Computed values

| formula | system | functional | remark | result |
|---|---|---|---|---|
| Cl at the coincidence interface of Ir(111) with Si-terminated 3C-SiC(111) | one solute atom per 0.77 nm², matched at 4:3 surface cells, rotated by 30°, SiC strained by 1.9% and 1.9% | r²SCAN | not checked against measurements; an idealized interface, with no sites tried inside the SiC | min E_seg vs. substitutional solute in bulk Ir (E_seg < 0: segregation favored) -2.02 eV |
| Cu at the Σ3 (112)[1-10] symmetric tilt grain boundary in fcc Ir | one solute atom per 0.72 nm² | GGA-PBEsol | the same calculation in r2SCAN missed its lab check | min E_seg vs. substitutional solute in bulk Ir (E_seg < 0: segregation favored) -0.20 eV |
| F solute at the Ir(111)∥bcc-Ta(110) CSL interface | area per solute 0.77 nm², surface cell ratio 6:5, relative rotation 19.5°, residual Ta strain 0.8% / -1.3% | RPBE | not checked against measurements; an idealized interface, with no sites tried inside the Ta | min E_seg vs. substitutional solute in bulk Ir (E_seg < 0: segregation favored) -3.01 eV |
| Ti at the Ir(111)/Ti-terminated TiN(111) coincidence interface | substituting at the most open Ir lattice site, areal density one solute per 1.02 nm², 16:13 cell matching, rotation angle 13.9°, TiN in-plane strains of 0.8% and 0.8% | r²SCAN | not checked against measurements; an idealized interface, with no sites tried inside the TiN | energy of the segregated solute minus that of the solute on a substitutional site in bulk Ir 1.58 eV |
| interfacial Mn in the Ir(111)/SiO2(0001) coincidence interface (crystalline SiO2, α-quartz structure, O-terminated) | interfacial solute density of one atom per 0.83 nm², 13:4 surface cells in coincidence at 13.9°, SiO2 side strained by -0.4% and -0.4% | RPBE | not checked against measurements; an idealized interface, with no sites tried inside the SiO2; the partner has distorted; a lower, rearranged form isn't counted | min E_seg vs. substitutional solute in bulk Ir (E_seg < 0: segregation favored) -1.01 eV |
| Al at the Ir/TaN coincidence phase boundary, (111) plane of Ir against the Ta-terminated (0001) plane of WC-type TaN | substitution at the most compressed Ir site, coverage one solute per 1.02 nm², 16 and 13 surface cells matched, relative rotation 13.9°, TaN strained 2.7% and 2.7% | r²SCAN | not checked against measurements; an idealized interface, with no sites tried inside the TaN | energy of the segregated solute minus that of the solute on a substitutional site in bulk Ir 0.05 eV |
| Th at the coincidence interface of Ir(111) with N-terminated wurtzite AlN(000-1) | one solute atom per 0.77 nm², matched at 4:3 surface cells, rotated by 30°, AlN strained by 1% and 1% | RPBE | not checked against measurements; an idealized interface, with no sites tried inside the AlN | min E_seg vs. substitutional solute in bulk Ir (E_seg < 0: segregation favored) -3.67 eV |
| Cu at the coincidence interface of Ir(111) with β-Si3N4(0001) | one solute atom per 1.60 nm², matched at 25:3 surface cells, rotated by 30°, Si3N4 strained by 3.2% and 3.2% | RPBE | not checked against measurements; an idealized interface, with no sites tried inside the Si3N4 | min E_seg vs. substitutional solute in bulk Ir (E_seg < 0: segregation favored) -0.79 eV |